Computed values

When the reaction Ni(tmeda)* → Ni* + tmeda* on Ni/Si-terminated NiSi(111) (tmeda: tetramethylethylenediamine) is calculated with rev-vdW-DF2, the length of the breaking Ni-N bond in the transition state is 3.76 angstrom, the abs(ν_imag) at the TS, rigid slab is 208 cm-1, the net QTAIM charge on the adsorbate in the transition state is -0.32 e and the zero-point vibrational energy correction to the forward reaction barrier is -0.11 eV.